hexagonal tungsten carbide in P-6m2, WC-type, uniaxial strain perpendicular to (0001), lateral lattice parameters fixed; DFT-r2SCAN (remark: past the first instability in r2SCAN); stiffness of the softest long-wavelength acoustic mode at a tensile strain of 15%: 120.1 GPa; stiffness of the softest long-wavelength acoustic mode at a tensile strain of 18%: 82.9 GPa; stiffness of the softest long-wavelength acoustic mode at a tensile strain of 21%: 49.7 GPa